Computed values

Calculations on Si on C's site next to vanadium (V, which isn't a vacancy) on Si's site in 4H-SiC in P63mc (4H polytype, charge -1, C3v symmetry) with DFT-r2SCAN yield a mean separation of the defect's silicon atom from 3 neighbouring silicon atoms of 2.173 angstrom and a net μ_spin of 2 μB.